With r2SCAN+rVV10, we obtain for LiBa₃Pd in #194 a computed band gap of 0.00 eV. Calculations on β-lutetium borate with PBE0 yield a computed band gap of 7.65 eV.